orthorhombic beryllium zinc sulfide (BeZnS2) (No. 31) by r2SCAN meta-GGA => relative energy vs. the I-42d polymorph 11.88 meV/atom
tetragonal GeS2 (No. 137) by r2SCAN+D3(BJ) => relative energy vs. the I-42d polymorph 27.73 meV/atom
tetragonal silver indium telluride (AgInTe2) (No. 115) by HSE06 hybrid DFT (remark: doubtful: it includes the strain energy of another functional's geometry) => relative energy vs. the I-42d polymorph 10.47 meV/atom
tetragonal ordered HgS0.5Se0.5 (No. 115) by SCAN+rVV10 => relative energy vs. the I-42d polymorph 2.84 meV/atom
tetragonal ZnGeAs2 (No. 115) by PET-MAD-S 1.6 (machine-learned potential) => relative energy vs. the I-42d polymorph 17.42 meV/atom
orthorhombic copper indium telluride (CuInTe2) (No. 31) by PBE0-1/3 (remark: doubtful: it includes the strain energy of another functional's geometry) => relative energy vs. the I-42d polymorph 58.67 meV/atom
orthorhombic SiS2 (No. 33) by r2SCAN+D3(BJ) => relative energy vs. the I-42d polymorph 25.97 meV/atom